Simulation summary

Formula, Symmetry, Case, Method, Remark, Result, measured
TiPtSe4, P-3m1, "Rh substituting for Pt, 1 in 6", r2SCAN+D3(BJ)-ATM, "doubtful: the average over energy may be far from the value at the Fermi level itself, and can even change the other way", average DOS within approximately ±0.4 eV of the Fermi level 0.305 states/eV per atom, -
PdTeSe, P3m1, "Cl_Se defect, sublattice concentration 1/9", LDA, -, average DOS within approximately ±0.4 eV of the Fermi level 0.426 states/eV per atom, -
Ge3C, P-3m1, "Sb_Ge defect (next to 4 Ge), sublattice concentration 1/24", PBE, -, average DOS within approximately ±0.4 eV of the Fermi level 0.184 states/eV per atom, -
WMoGe2Si2, P1, -, AM05, -, average DOS within approximately ±0.4 eV of the Fermi level 0.177 states/eV per atom, -
CuGaS2, Pmn21, "neutral S vacancy (next to 1 Cu and 3 Ga), 32-atom cell", r2SCAN, -, average DOS within approximately ±0.4 eV of the Fermi level 0.216 states/eV per atom, -
NbO, Pm-3m, "Sb substituting for Nb, 16.7% Sb", PBE, -, average DOS within approximately ±0.4 eV of the Fermi level 0.381 states/eV per atom, -
Ru2CoNiAl2, P2/m, -, PBE, -, average DOS within approximately ±0.4 eV of the Fermi level 0.970 states/eV per atom; spin polarization near the Fermi level -5.44 %; max. atomic spin moment ms 0.811 Bohr magnetons, -
Ni2TlSe2 (nickel thallium selenide), I4/mmm, "S_Se defect, sublattice concentration 1/10", revTPSS, -, average DOS within approximately ±0.4 eV of the Fermi level 0.973 states/eV per atom, -
karelianite (vanadium sesquioxide), -, -, PBE, -, average DOS within approximately ±0.4 eV of the Fermi level 0.868 states/eV per atom; max. atomic spin moment ms 1.076 Bohr magnetons, ordered moment 1.2 μB (for V)
ScNb3Re2 intermetallic, Cm, "Mg_Sc defect, sublattice concentration 1/6", PBE, -, average DOS within approximately ±0.4 eV of the Fermi level 0.584 states/eV per atom, -
NiCuAl2, P4/mmm, "Ag substituting for Cu, 25% Ag", rSCAN, -, average DOS within approximately ±0.4 eV of the Fermi level 0.225 states/eV per atom, -
Ca6Cu3Al19Sn2 intermetallic, P2, distant pair, PBEsol, -, average DOS within approximately ±0.4 eV of the Fermi level 0.292 states/eV per atom; energy change ΔE on forming the pair from isolated defects 0.345 eV, -
fluorite-type Al2Cu, -, -, PBEsol, -, average DOS within approximately ±0.4 eV of the Fermi level 0.273 states/eV per atom, -
ZrMoN2 (zirconium molybdenum nitride), P-6, "Pb_Zr defect (3-fold site), doped with 11.1% lead", r2SCAN, -, average DOS within approximately ±0.4 eV of the Fermi level 0.252 states/eV per atom, -
Cr3Si-type V3Ge, -, "As_Ge defect, doped with 12.5% arsenic", r2SCAN, doubtful, average DOS within approximately ±0.4 eV of the Fermi level 0.992 states/eV per atom, -
Si2GeC, P-4m2, -, LDA, -, average DOS within approximately ±0.4 eV of the Fermi level 0.179 states/eV per atom, -
La4Mg3Zn intermetallic, Im-3m, -, r2SCAN+SOC, -, average DOS within approximately ±0.4 eV of the Fermi level 0.955 states/eV per atom, -
TaNbC2 (tantalum niobium carbide), R-3m, "N_C defect, sublattice concentration 1/14", r2SCAN, -, average DOS within approximately ±0.4 eV of the Fermi level 0.317 states/eV per atom, -
fcc Ir, Fm-3m, "Fe substituting for Ir, 1 in 27", revPBE, -, average DOS within approximately ±0.4 eV of the Fermi level 0.898 states/eV per atom; spin polarization near the Fermi level 5.28 %; net spin magnetic moment per cell 1.838 Bohr magnetons; max. atomic spin moment ms 2.493 Bohr magnetons, -
Ba3Al2Si2 (barium aluminum silicide), Immm, -, RPBE, -, average DOS within approximately ±0.4 eV of the Fermi level 0.498 states/eV per atom, -
BaMg4Si3 (barium magnesium silicide), P4/mmm, -, PBE, -, average DOS within approximately ±0.4 eV of the Fermi level 0.180 states/eV per atom, -
TaW3S8 (tantalum tungsten sulfide), Pmm2, "V_S^{0} defect (site 4 of 4), periodic cell with 24 atoms", PBEsol, -, average DOS within approximately ±0.4 eV of the Fermi level 0.166 states/eV per atom, -
Ca2Y2CAs2, P-6m2, "H_i^{0} defect, periodic cell with 28 atoms", r2SCAN, "doubtful: the average over energy may be far from the value at the Fermi level itself, and can even change the other way", average DOS within approximately ±0.4 eV of the Fermi level 0.154 states/eV per atom, -
VSiC2, P3m1, -, PBEsol, -, average DOS within approximately ±0.4 eV of the Fermi level 0.543 states/eV per atom; spin polarization near the Fermi level 5.55 %; max. atomic spin moment ms 0.290 Bohr magnetons, -